DFT results

[r²SCAN] stillwellite-type LaSiBO5 (#144): EFG V_zz (B) = 0.57 ×10²¹ V/m², B quadrupolar asymmetry parameter η_Q = 0.86, B quadrupolar coupling magnitude = 0.555 MHz, maximum boron nuclear quadrupole resonance (NQR) frequency = 0.309 MHz
[r²SCAN] Cu2CdGeSe2S2 (#5): EFG V_zz (Cu) = -1.69 ×10²¹ V/m², Cu quadrupolar asymmetry parameter η_Q = 0.61, Cu quadrupolar coupling magnitude = 9.02 MHz, maximum copper nuclear quadrupole resonance (NQR) frequency = 4.78 MHz, EFG V_zz (Cd) = 4.80 ×10²¹ V/m², Cd quadrupolar asymmetry parameter η_Q = 0.03
[r²SCAN] PaTc2Al (#123): EFG V_zz (Tc) = -11.0 ×10²¹ V/m², Tc quadrupolar asymmetry parameter η_Q = 0.14, Tc quadrupolar coupling magnitude = 34.4 MHz, maximum technetium nuclear quadrupole resonance (NQR) frequency = 5.73 MHz, EFG V_zz (Al) = 1.02 ×10²¹ V/m², Al quadrupolar asymmetry parameter η_Q = 0.00
[r²SCAN] SrAg2Zn4 (#139): EFG V_zz (Zn) = -2.26 ×10²¹ V/m², Zn quadrupolar asymmetry parameter η_Q = 0.38, Zn quadrupolar coupling magnitude = 6.66 MHz, maximum zinc nuclear quadrupole resonance (NQR) frequency = 1.94 MHz
[r2SCAN+U+rVV10] K2LiNiBr6 (#166): EFG V_zz (Li) = 0.02 ×10²¹ V/m²
[r²SCAN] Ti4VS8 (#12): EFG V_zz (V) = 0.30 ×10²¹ V/m², V quadrupolar asymmetry parameter η_Q = 0.24, V quadrupolar coupling magnitude = 0.378 MHz, maximum vanadium nuclear quadrupole resonance (NQR) frequency = 0.081 MHz
[r²SCAN] ZrTiNi2Cu2Al2 (#115): EFG V_zz (Cu) = 0.69 ×10²¹ V/m², Cu quadrupolar asymmetry parameter η_Q = 0.67, Cu quadrupolar coupling magnitude = 3.69 MHz, maximum copper nuclear quadrupole resonance (NQR) frequency = 1.98 MHz
[r²SCAN] Ca2Pt4ZnSn3 (#115): EFG V_zz (Ca) = 1.23 ×10²¹ V/m², Ca quadrupolar asymmetry parameter η_Q = 0.07, Ca quadrupolar coupling magnitude = 1.21 MHz, maximum calcium nuclear quadrupole resonance (NQR) frequency = 0.260 MHz, EFG V_zz (Zn) = 0.52 ×10²¹ V/m², Zn quadrupolar asymmetry parameter η_Q = 0.00
[r2SCAN+rVV10] Bi2OSF2 (#26): EFG V_zz (O) = -5.84 ×10²¹ V/m², O quadrupolar asymmetry parameter η_Q = 0.34, O quadrupolar coupling magnitude = 3.62 MHz, maximum oxygen nuclear quadrupole resonance (NQR) frequency = 1.06 MHz, EFG V_zz (S) = 2.59 ×10²¹ V/m², S quadrupolar asymmetry parameter η_Q = 0.65
[r²SCAN] Mg4B6O12Se (#217): EFG V_zz (Se) = 0.00 ×10²¹ V/m²
[r2SCAN+rVV10] BaYAuTe2S (#63): EFG V_zz (Te) = 23.2 ×10²¹ V/m², Te quadrupolar asymmetry parameter η_Q = 0.04, EFG V_zz (S) = 6.93 ×10²¹ V/m², S quadrupolar asymmetry parameter η_Q = 0.68, S quadrupolar coupling magnitude = 11.6 MHz, maximum sulfur nuclear quadrupole resonance (NQR) frequency = 6.25 MHz
[r²SCAN] SrNi2Si3 (#63): EFG V_zz (Sr) = -5.43 ×10²¹ V/m², Sr quadrupolar asymmetry parameter η_Q = 0.26, Sr quadrupolar coupling magnitude = 40.1 MHz, maximum strontium nuclear quadrupole resonance (NQR) frequency = 6.64 MHz, EFG V_zz (Ni) = -2.56 ×10²¹ V/m², Ni quadrupolar asymmetry parameter η_Q = 0.29
[r2SCAN+rVV10] Ba7Sb4O (#12): EFG V_zz (O) = -4.03 ×10²¹ V/m², O quadrupolar asymmetry parameter η_Q = 0.29, O quadrupolar coupling magnitude = 2.50 MHz, maximum oxygen nuclear quadrupole resonance (NQR) frequency = 0.737 MHz
[r²SCAN] Sr3Ag9Ga2 (#71): EFG V_zz (Ga) = -5.25 ×10²¹ V/m², Ga quadrupolar asymmetry parameter η_Q = 0.81, Ga quadrupolar coupling magnitude = 21.7 MHz, maximum gallium nuclear quadrupole resonance (NQR) frequency = 12.0 MHz
[r²SCAN] Fe4CoRhSi2 (#115): EFG V_zz (Si) = 0.60 ×10²¹ V/m², Si quadrupolar asymmetry parameter η_Q = 0.43
[r²SCAN] Ti6FeCo (Amm2): EFG V_zz (Fe) = 4.14 ×10²¹ V/m², Fe quadrupolar asymmetry parameter η_Q = 0.10, EFG V_zz (Co) = 6.98 ×10²¹ V/m², Co quadrupolar asymmetry parameter η_Q = 0.28, Co quadrupolar coupling magnitude = 70.9 MHz, maximum cobalt nuclear quadrupole resonance (NQR) frequency = 15.1 MHz
[r²SCAN] Mg2Cu (#70): EFG V_zz (Cu) = -3.31 ×10²¹ V/m², Cu quadrupolar asymmetry parameter η_Q = 0.09, Cu quadrupolar coupling magnitude = 17.6 MHz, maximum copper nuclear quadrupole resonance (NQR) frequency = 8.81 MHz
[r2SCAN+rVV10] C4H5GdN2O7S (#14): EFG V_zz (Gd) = 7.74 ×10²¹ V/m², Gd quadrupolar asymmetry parameter η_Q = 0.71, Gd quadrupolar coupling magnitude = 238 MHz, maximum gadolinium nuclear quadrupole resonance (NQR) frequency = 128 MHz, EFG V_zz (S) = 2.06 ×10²¹ V/m², S quadrupolar asymmetry parameter η_Q = 0.92
[r²SCAN] Sc2SiO5 (I41/amd): EFG V_zz (Sc) = -2.47 ×10²¹ V/m², Sc quadrupolar asymmetry parameter η_Q = 0.68, Sc quadrupolar coupling magnitude = 13.1 MHz, maximum scandium nuclear quadrupole resonance (NQR) frequency = 2.67 MHz, EFG V_zz (Si) = 1.49 ×10²¹ V/m², Si quadrupolar asymmetry parameter η_Q = 0.00
[r²SCAN] MnCu8Zn6 (#148): EFG V_zz (Mn) = -4.39 ×10²¹ V/m², Mn quadrupolar asymmetry parameter η_Q = 0.00, Mn quadrupolar coupling magnitude = 35.0 MHz, maximum manganese nuclear quadrupole resonance (NQR) frequency = 10.5 MHz, EFG V_zz (Zn) = -3.45 ×10²¹ V/m², Zn quadrupolar asymmetry parameter η_Q = 0.81
[r²SCAN] InNb4S8 (#216): EFG V_zz (In) = 0.00 ×10²¹ V/m², EFG V_zz (Nb) = 1.87 ×10²¹ V/m², Nb quadrupolar asymmetry parameter η_Q = 0.00, Nb quadrupolar coupling magnitude = 14.4 MHz, maximum niobium nuclear quadrupole resonance (NQR) frequency = 2.41 MHz
[r2SCAN+U] KV(SO4)2 (#148): EFG V_zz (K) = 2.19 ×10²¹ V/m², K quadrupolar asymmetry parameter η_Q = 0.00, K quadrupolar coupling magnitude = 3.20 MHz, maximum potassium nuclear quadrupole resonance (NQR) frequency = 1.60 MHz, EFG V_zz (V) = 7.45 ×10²¹ V/m², V quadrupolar asymmetry parameter η_Q = 0.00
[r2SCAN+rVV10] Na4LaAc3Te8 (R-3m): EFG V_zz (La) = 1.15 ×10²¹ V/m², La quadrupolar asymmetry parameter η_Q = 0.00, La quadrupolar coupling magnitude = 5.72 MHz, maximum lanthanum nuclear quadrupole resonance (NQR) frequency = 1.22 MHz, EFG V_zz (Ac) = 3.93 ×10²¹ V/m², Ac quadrupolar asymmetry parameter η_Q = 0.26
[r²SCAN] Sr5Ge2N6 (#15): EFG V_zz (Ge) = 8.11 ×10²¹ V/m², Ge quadrupolar asymmetry parameter η_Q = 0.80, Ge quadrupolar coupling magnitude = 38.4 MHz, maximum germanium nuclear quadrupole resonance (NQR) frequency = 6.06 MHz
[r²SCAN] Au2PbP2 (#63): EFG V_zz (Pb) = 13.6 ×10²¹ V/m², Pb quadrupolar asymmetry parameter η_Q = 0.98, EFG V_zz (P) = -6.08 ×10²¹ V/m², P quadrupolar asymmetry parameter η_Q = 0.46
[r²SCAN] CuGe2As3 (#9): EFG V_zz (Cu) = 1.54 ×10²¹ V/m², Cu quadrupolar asymmetry parameter η_Q = 0.91, Cu quadrupolar coupling magnitude = 8.19 MHz, maximum copper nuclear quadrupole resonance (NQR) frequency = 4.62 MHz
[r²SCAN] CaAgAu (C2/m): EFG V_zz (Ca) = 0.69 ×10²¹ V/m², Ca quadrupolar asymmetry parameter η_Q = 0.12, Ca quadrupolar coupling magnitude = 0.683 MHz, maximum calcium nuclear quadrupole resonance (NQR) frequency = 0.146 MHz, EFG V_zz (Ag) = 5.19 ×10²¹ V/m², Ag quadrupolar asymmetry parameter η_Q = 0.17
[r²SCAN] Cu5NiS4 (Pmmn): EFG V_zz (Ni) = 3.05 ×10²¹ V/m², Ni quadrupolar asymmetry parameter η_Q = 0.27, Ni quadrupolar coupling magnitude = 12.0 MHz, maximum nickel nuclear quadrupole resonance (NQR) frequency = 6.05 MHz
[r²SCAN] AgCuS (#62): EFG V_zz (Ag) = -12.4 ×10²¹ V/m², Ag quadrupolar asymmetry parameter η_Q = 0.13, EFG V_zz (Cu) = 11.1 ×10²¹ V/m², Cu quadrupolar asymmetry parameter η_Q = 0.06, Cu quadrupolar coupling magnitude = 59.1 MHz, maximum copper nuclear quadrupole resonance (NQR) frequency = 29.5 MHz
[r²SCAN] V5Fe4P4 (#87): EFG V_zz (Fe) = -1.83 ×10²¹ V/m², Fe quadrupolar asymmetry parameter η_Q = 0.32, EFG V_zz (P) = 1.86 ×10²¹ V/m², P quadrupolar asymmetry parameter η_Q = 0.35
[r²SCAN] La2ScIr3Ge4 (#115): EFG V_zz (La) = 5.55 ×10²¹ V/m², La quadrupolar asymmetry parameter η_Q = 0.14, La quadrupolar coupling magnitude = 27.6 MHz, maximum lanthanum nuclear quadrupole resonance (NQR) frequency = 5.91 MHz, EFG V_zz (Sc) = 2.32 ×10²¹ V/m², Sc quadrupolar asymmetry parameter η_Q = 0.00
[r2SCAN+U] Li4CuCo5O12 (C2): EFG V_zz (Cu) = -0.97 ×10²¹ V/m², Cu quadrupolar asymmetry parameter η_Q = 0.91, Cu quadrupolar coupling magnitude = 5.18 MHz, maximum copper nuclear quadrupole resonance (NQR) frequency = 2.93 MHz